First-principles data

Sb2GaPAs2 [Imm2] by GGA-PBEsol (remark: without LO-TO splitting) -> top optical phonon 320 cm-1
V2GaS4 [I41/amd], -2% uniaxial strain along [110] by r²SCAN -> volume 18.1 Å³/atom
Cu4CdSn [C2/m] by r²SCAN -> mean distance from the Cd site to its 12 nearest neighbours 2.819 Å
RbBeP [P63/mmc] by RS-DDH -> calculated band gap 1.71 eV
UAs [Pm-3m] by GGA-PBEsol -> bulk modulus 111 GPa; vs experimental value: bulk modulus = 121.6 GPa (8-coordinate, high-pressure phase)
Sr2AgO2I [R-3m] by r²SCAN -> density 4.902 g/cm³, mean distance to the nearest neighbour 2.405 Å, lattice constant a 4.081 Å, lattice constant c 31.14 Å, mean distance from the I site to its 6 nearest neighbours 3.462 Å
Cs2MgCoAg2S4 [C222] by GGA-PBEsol -> onset of strong absorption (10 per μm) 2.600 eV, reflectance at 589 nm 21.31 %, refractive index at 589 nm 2.700, extinction coefficient at 589 nm 0.183, refractive index at 193 nm 1.752, extinction coefficient at 193 nm 1.471
HfPt2 [I4/mmm] by AM05 (remark: doubtful: it includes the strain energy of another functional's geometry) -> energy of formation -1.02 eV/atom